DFT results

Crystal, Space group, Case, Method, Formation energy at the VBM for charge state +1 [eV], Formation energy at the VBM for charge state 0 [eV], Formation energy at the VBM for charge state -1 [eV], Formation energy at the VBM for charge state -2 [eV], Formation energy at the VBM for charge state -4 [eV], Formation energy at the VBM for charge state -5 [eV]
Ag₃VSe₃S, R3m, "vanadium vacancy, in the growth limit that most favours this defect", r2SCAN+rVV10 with HSE06 band edges, 1.57, 2.17, 2.46, 3.52, 5.75, 7.45